Computed values

Within HSE06, an added N atom (bonded to 1 H at 1.02 Å and 3 In at 2.14 to 2.18 Å; 1.2 Å into the amorphous InGaZnO4 from the interface) at an O vacancy with added NH (charge 0; 1.6 Å into the amorphous InGaZnO4 from the interface) in a stack of all-amorphous SiO2-on-InGaZnO4 stack (remark: one small model of the interface) is found to have a q_IAO(N) in the ground state of -0.90 e.

Within HSE06, an N atom (bonded to 2 Si at 1.70 to 1.73 Å and 1 Ga at 1.86 Å; 2.9 Å from the defect's centre; 1.1 Å into the amorphous Si3N4 from the interface at the metal face (0001) of Al0.25Ga0.75N) at an N dangling bond (backed by two Si and one Al) with Se in place of the N (charge 0; 1.4 Å into the amorphous Si3N4 from the interface at the metal face (0001) of Al0.25Ga0.75N) in a stack of Si3N4/Al0.25Ga0.75N (polar faces) (remark: one small model of the interface) is found to have a q_IAO(N) in the ground state of -1.07 e.

An N atom (bonded to 3 Si at 1.70 to 1.71 Å; 3.3 Å from the defect's centre; 5.6 Å into the amorphous Si3N4 from the other interface) at a Si dangling bond (backed by three N) (charge -1; 6.9 Å into the amorphous Si3N4 from the interface) in a stack of SiO2/Si3N4 interface was studied in HSE06 (remark: one small model of the interface), where its q_IAO(N) in the ground state equals -1.09 e.

Within HSE06, an N atom (bonded to 2 Al at 1.92 to 1.99 Å and 2 Ga at 1.94 to 1.96 Å; 3.2 Å from the defect's centre; 0.8 Å into the Al0.25Ga0.75N from the interface at the N face (000-1) of Al0.25Ga0.75N) at an N dangling bond (backed by three Ga) with O in place of the N (charge 0; 1.2 Å into the Al0.25Ga0.75N from the interface at the N face (000-1) of Al0.25Ga0.75N) in a stack of Al2O3/Al0.25Ga0.75N(0001) (remark: one small model of the interface; the glass has partly ordered) is found to have a q_IAO(N) in the ground state of -0.93 e.